[r²SCAN] Zr-Nb-Ir compound ZrNb5Ir2 (P-4m2, tetragonal): average DOS within approximately ±0.4 eV of the Fermi level = 0.623 states/eV per atom